DFT results

LDA run on perovskite SrTiO3:Hf (1 Hf_Ti per 4 f.u.), (110) layer biaxially strained by 0%, P1 space group, pseudocubic a axis no longer than b (remark: the same calculation in r2SCAN+rVV10 missed its lab check; for one orientation of the dopants; the cell is polar, so this may be a frozen ferroelectric's response; r2SCAN+rVV10 missed a lab check of how strain shifts anatase's soft mode; omits the quantum motion that keeps real SrTiO3 non-polar) finished: wavenumber of the soft transverse optical phonon polarised along a = 87 1/cm, soft TO mode frequency for E ∥ b = 40 1/cm, soft-mode frequency along the c axis = 133 1/cm, soft-mode fraction of the ionic dielectric tensor component ε_ion,aa = 0.20, proportion of the ionic dielectric response along b arising from the soft phonon = 0.13, soft-mode dielectric strength normalised to the sum over all polar phonons (E ∥ c) = 0.15